Computed values

[HISS + transition-state theory with a kT/h prefactor] SiO2 on (001)-oriented Si (structure model 2), Si dangling bond (backed by three Si, a model of the Pb1 centre) near the interface, 1.1 Å into the Si from interface 2, total charge 0, reaction: Si• + HF → Si-F + H (remark: one path at one site in one model; the released atom ends up bonded, not free; an end point may not be fully relaxed; the products have a lower arrangement; not checked against measurements): log10 of the reverse-reaction rate per second with zero-point vibrational energy correction, 125 °C = -6.2, log10 of the reverse-reaction rate per second with zero-point vibrational energy correction, 400 °C = 1.8
[HSE06 + transition-state theory with a kT/h prefactor] O vacancy near the SiO2/strained-Si0.75Ge0.25(001) interface, strain set by Si, 5.7 Å into the amorphous SiO2 from interface 1, total charge 0, reaction: Si-Si + HCl → Si-Cl + H-Si (remark: one path at one site in one model; an end point may not be fully relaxed; may include a change elsewhere in the stack; more than one step, with one saddle converged; not checked against measurements): log10 of the reverse-reaction rate per second with zero-point vibrational energy correction, 125 °C = -21.3, log10 of the reverse-reaction rate per second with zero-point vibrational energy correction, 400 °C = -7.1
[r2SCAN + transition-state theory with a kT/h prefactor] Si DB backed by three C atoms near the 4H-SiC(1-100)/SiO2 interface, 0.2 Å into the 4H-SiC from interface 1, total charge 0, reaction: Si• + H2O → Si-OH + H (remark: one path at one site in one model; the products have a lower arrangement; not checked against measurements): log10 of the reverse-reaction rate per second with zero-point vibrational energy correction, 125 °C = 5.1, log10 of the reverse-reaction rate per second with zero-point vibrational energy correction, 400 °C = 8.5
[RPBE + transition-state theory with a kT/h prefactor] a Ge dangling bond (backed by two Ge and one O) near the interface of SiO2 on Ge(001), 0.6 Å into the Ge from interface 1, total charge 0, reaction: Ge• + HCl → Ge-Cl + H (remark: one path at one site in one model; a route with other bond changes is lower; the released atom ends up bonded, not free; an end point may not be fully relaxed; may include a change elsewhere in the stack; more than one step, with one saddle converged; not checked against measurements): log10 of the reverse-reaction rate per second with zero-point vibrational energy correction, 125 °C = 8.0, log10 of the reverse-reaction rate per second with zero-point vibrational energy correction, 400 °C = 10.2